First-principles data

When the ligand transfer O* + COCl2 → O-COCl* + Cl*, which hands Cl to a top Si atom (originally bonded to 4 O) on amorphous SiO2 presenting 1.4 free OH per nm² (1.45 nm² cell) is calculated with transition-state theory on ωB97M-V//r2SCAN+rVV10 with a CCSD(T) cluster correction (remark: not checked against measurements; one patch of a glass that a learned potential made; the site is in a strained three-membered ring; the surface is metastable, as it has a lower form), the log10 of the rate per vacant site in s⁻¹ for barrier crossing from the gas phase, 1 Torr and 150 °C is -15.3, the log10 of the rate per vacant site in s⁻¹ for barrier crossing from the gas phase, 1 Torr and 250 °C is -12.3, the log10 of the rate per vacant site in s⁻¹ for barrier crossing from the gas phase, 1 Torr and 350 °C is -10.2, the log10 of the rate coefficient in s⁻¹ for crossing the activation barrier from the adsorbed state, 150 °C is -9.8, the log10 of the rate coefficient in s⁻¹ for crossing the activation barrier from the adsorbed state, 250 °C is -5.7 and the log10 of the rate coefficient in s⁻¹ for crossing the activation barrier from the adsorbed state, 350 °C is -2.8.